Crystal & Symmetry & System & Method & Remark & Result \\
\hline
gas-phase electron-impact dissociative ionization e + Si(NH2)3 → Si(NH2)2⁺ + NH2 + 2e & - & - & CCSD(T)//ωB97X-D3(BJ) & not checked against measurements & Eth (thermochemical, 0 K) 10.63 eV \\
amorphous SiO2 slab bearing 4.1 OH per square nanometer of surface & - & band of the Si-O stretch of OH bonded to Si (mixed with the motion of the slab's own bonds; the lower in wavenumber of 2 such; one mode per cell) at the reacting site before the step O-H* + Si(nPr)Cl3 → O-Si(nPr)Cl2* + HCl, 1.5 nm² surface cell & DFT (PBEsol) & not checked against measurements; one small patch, and a learned potential made the glass; less sure, as it couples to atoms that were held; rough, from few k-points & sum of the two in-plane components of the infrared intensity per cell 77 km/mol \\
(100) surface of β-ZrF4 with one ZrF4 unit added & - & ligand transfer F* + TiCl4 → Cl* + TiFCl3, which hands Cl to the added Zr atom (originally bonded to 6 F), 1.54 nm² supercell & rev-vdW-DF2//r2SCAN+rVV10 & not checked against measurements & E_ads before reaction (negative = bound) -0.62 eV; E_rxn, isolated reactants to isolated products 0.09 eV; ΔE from separated reactants to adsorbed products, prior to desorption -0.63 eV; reaction energy of the product desorption step 0.73 eV \\
amorphous In-Ga-Zn oxide (In:Ga:Zn = 2:1:2) & - & O atom (neighbours Zn at 2.03 Å (which has 4 O), In at 2.09 Å (5 O), In at 2.12 Å (5 O), In at 2.34 Å (6 O); 2.43 Å from the defect) at an O vacancy (charge +2; the missing O was bonded to 2 In and 2 Zn; nearest metals In at 2.4 Å, Zn at 2.7 Å, In at 2.8 Å, Zn at 3.2 Å and In at 3.6 Å) & r2SCAN with a full core hole & such values missed their lab check; a learned potential made the glass; includes a lasting rearrangement of the glass & O K-edge absorption onset shift relative to the same atom without the defect -0.32 eV; O K-edge absorption centroid shift relative to the same atom without the defect 0.03 eV \\
zinc-blende GaAs & F-43m & Ga on As's site, charge -1, spin 1/2, about C3v symmetry, nucleus: Ga with 1 Ga at 2.39 Å and 3 As at 2.46 to 2.50 Å, 2.39 Å from the atom with the most spin, mean of 3 alike & hybrid DFT (HSE06) & rough, as it's sensitive to the k-mesh; the isotropic part lacks core polarization & isotropic hf interaction constant a of ⁶⁹Ga 23.1 MHz; dipolar hyperfine coupling T(⁶⁹Ga) (A∥ = A_iso + 2T) 6.60 MHz \\
amorphous HfO2 surface bearing 6.7 OH groups per nm² & - & reaction Hf(NEtMe)4 → HfC12H32N4(H)* (in which the surface's O-H bond parts, with what it took from the surface in brackets; Hf(NEtMe)4 = tetrakis(ethylmethylamido)hafnium) at a full inhibitor layer of acetic acid (bound by AcOH + OH* → C2H3O2* + H2O; 6.7 per nm²), less one molecule per cell,, surface cell area 1.19 nm² & r2SCAN+rVV10 & one patch of a glass that a learned potential made & Bader charge on the reacting O atom in the transition state -1.31 e; Bader charge on the reacting H atom in the transition state 0.58 e; Bader charge on the reacting Hf atom in the transition state 2.50 e; Bader charge on the reacting N atom in the transition state -1.18 e \\
thermal ALD of Ru on Ru(10-15) from Ru(C2H5)Cp(CO)2, then HCOOH & - & doses: 10 Pa for 2 s then 100 Pa for 10 s, with 5 s purges & a mean-field microkinetic model on rev-vdW-DF2 (worse than guessing on published processes) & this model missed its lab check; every site acts as a step edge in the model; the precursor already loosens a ligand as it lands; the model has no sink for the precursor's carbon, so any that stays limits growth; no sign that the precursor is stable; the precursor may go on decomposing, so the real window may end far lower; the film may be impure & upper temperature limit of the ALD window (scanned from 50 to 400 °C) 400 °C \\
surface step COH* ⟶ OH* + C* on the silicon-terminated (112) facet of tetragonal WSi2 & - & - & harmonic transition-state theory on RPBE//rev-vdW-DF2 & the surface itself rearranges & base-10 logarithm of the forward reaction rate constant in s⁻¹ at 200 °C 1.4; base-10 logarithm of the forward reaction rate constant in s⁻¹ at 300 °C 3.4; base-10 logarithm of the forward reaction rate constant in s⁻¹ at 400 °C 4.8; log₁₀(k_−1/s⁻¹), reverse step, per site with θ = 1 for each reacting adsorbate, T = 300 °C -6.9 \\
gaseous Cu(OH)(dmap) & - & name: (1-dimethylamino-2-propoxo)(hydroxo)copper & r2SCAN-D4//ωB97X-D3(BJ) & not checked against measurements; a ground state's spin is unsure; the ion is at best metastable & adiabatic ionization energy 7.82 eV \\
scandium-doped zinc blende AlN, 16.7 at.% on the cation sublattice & - & 0 GPa, Al40Sc8N48 quasirandom supercell, single configuration & DFT (r2SCAN) & not checked against measurements & energy referenced to the wurtzite polymorph 43.4 meV per formula unit \\
metal-ferroelectric-metal stack of (001)-oriented P4mm PbZr0.5Ti0.5O3 and Pt(001) electrodes at zero bias & - & 17 cation planes thick, ending in PbO, ordered alloy, fcc Pt strained to fit the film, abrupt single-domain model & r2SCAN+rVV10 & not checked against measurements & minimum principal strain of the electrode matched to the film (tensile positive) 1.3 %; electrode ε1 (higher principal value, matched to film, tensile +) 1.3 % \\
diamond-cubic germanium & #227 & gallium at a substitutional site, -1 charge state, 1 × 10²⁰ defects per cm³, excluding phonon scattering by free carriers & PBEsol (partly with r2SCAN force constants) + T-matrix and Boltzmann transport & the same calculation in r2SCAN missed its lab check on dopants that give free carriers; the host's gap nearly or wholly closes in this functional & lattice thermal conductivity at 300 K with defect scattering from the mass difference only 49.9 W/m·K; LTC at 300 K with the defect modelled solely by changes in interatomic force constants 46.7 W/m·K \\
third transition state in the aqueous cleavage of the Si-N bond of SiF-NH at a corner of the cage Si4(NH)6, whose other corners bear H (a cluster model of silicon nitride) by F⁻ & - & 3 further explicit waters, etchant at 1 mol/L, associative path; at this point: Si-N breaks & ωB97M-V/SMD//B3LYP-D4 & - & Wiberg index of the scissile Si–N bond to the leaving group 0.19; IAO atomic charge at the Si centre 1.90 e; IAO charge q(N) of the leaving atom -0.99 e \\
a-InGaZnO4 (low density, 5.24 g/cc) & - & H atom (of a hydroxyl; nearest O at 0.971 and 2.15 Å; its O has Zn at 2.03 Å (which has 4 O), Zn at 2.11 Å (4 O), Zn at 2.12 Å (4 O)) at interstitial H (charge +1; as a hydroxyl; nearest metals Zn at 2.5 Å, Zn at 2.6 Å, Zn at 2.6 Å, In at 2.7 Å and In at 3.2 Å) & HSE06 on r2SCAN geometries & such values missed their lab check, which had only other elements; a learned potential made the glass; includes a lasting rearrangement of the glass & ²H C_Q 0.284 MHz; ηQ 0.03 \\
diamond cubic Si & Fd-3m & vacancy of Si next to a vacancy of Si, charge +1, spin 1/2, about C2h symmetry, nucleus: Si with 3 Si at 2.36 to 2.44 Å, 3.7 Å from the atom with the most spin, mean of 4 alike & hybrid DFT (HSE06) & the ground state is unsure; not the lowest state that a search found; the isotropic part lacks core polarization & ²⁹Si principal hyperfine coupling constant (smallest in magnitude) -23.1 MHz; ²⁹Si A-tensor principal component of second-largest magnitude -26.2 MHz; ²⁹Si A-tensor eigenvalue of greatest magnitude -27.8 MHz \\
monoclinic ZrO2 & P21/c & Ge on Zr's site, net spin 0 μB at charge 0 and 1 μB at charge -1 & DD-r2SCAN & one charge is never the lowest (negative U); the host also self-traps holes; such values missed their lab check & vertical emission energy for recombination of a valence band hole with the defect in charge state -1 2.31 eV \\
clean, distorted cubic TaN(100) surface & - & C atom (bonded to 3 H and C) of intact adsorbed EtOH, at a coverage of 0.65/nm² & RPBE ΔSCF on r2SCAN+rVV10 geometries & its lab check passed, but had no case like this; the thin slab distorts; the surface is metastable, as it has a lower form; the slab is probably too thin, so it may be 0.4 eV off; the hole is probably overscreened in this small cell & BE(C 1s) relative to the Fermi edge with single-line experimental calibration 286.35 eV \\
gaseous GeHBr & - & name: bromogermylene & ωB97M-V//ωB97X-D3(BJ) & not checked against measurements & adiabatic ionization energy 9.20 eV; electron affinity at the fixed neutral geometry 1.17 eV; adiabatic EA 1.36 eV; vertical photodetachment energy of the anion 1.48 eV \\
amorphous In-Zn oxide (In:Zn = 1:3) & - & O atom (bonded to 1 In and 2 Zn; 3.64 Å from the defect) at an O vacancy (charge +2; the missing O was bonded to 2 In and 2 Zn; nearest metals In at 2.2 Å, Zn at 2.5 Å, Zn at 2.5 Å, In at 2.7 Å and In at 3.2 Å) & HSE06 on r2SCAN geometries & such values missed their lab check; a learned potential made the glass & oxygen-17 quadrupolar coupling C_Q 3.92 MHz \\
otherwise clean Si(001)-2×1 with rebonded SB steps & - & reaction H* + H* → H2(g) (recombinative desorption) at two neighbouring rebonded atoms at a step's foot (Ge-H and Ge-H), 4.73 nm² cell & r2SCAN+rVV10 & a structure isn't fully relaxed; the steps were kept buckled, though a level form with spins is lower in some methods & ZPE contribution to the activation energy -0.10 eV; ZPE contribution to the reaction energy, taken to the separated products -0.15 eV \\
gas-phase dissociation HfCl4(NCMe) → HfCl4 + MeCN & - & NCMe: acetonitrile & B2GP-PLYP-D3(BJ)//ωB97X-D3(BJ) & not checked against measurements & bond strength (BDE, 0 K) 0.80 eV \\
HfZrO4 & Pc & interstitial Pt, an ordered alloy, in the lowest form on its migration path & hybrid DFT (HSE06) & a rival form or path lies close; not checked against measurements & V_rel (q = +2, EF = VBM) 22.4 Å^3; defect relaxation volume in charge state +2 at EF = E_CBM 25.9 Å^3 \\
Mn at the Σ5 (210)[001] symmetric tilt grain boundary in fcc Rh & - & one solute atom per 0.81 nm² & DFT (PBEsol) & the same calculation in r2SCAN missed its lab check & energy change on moving the solute from a substitutional site in bulk Rh to the most stable segregation site 0.15 eV \\
gas-phase dissociative electron attachment e⁻ + GaMe2F → GaMeF + CH3⁻ & - & - & CCSD(T)//ωB97X-D3(BJ) & not checked against measurements & Eth (thermochemical, 0 K) 3.19 eV \\